Simulation summary

CsFePuCl6 [C2] by r²SCAN+U+rVV10 -> site moments (Fe) -3.61 μB, site moments (Pu) 4.70 μB